Calculated properties

When In₂Al₃B₃N₈ [Pm, no. 6] is calculated with LAK, the conduction-band effective mass is 0.35 m_0.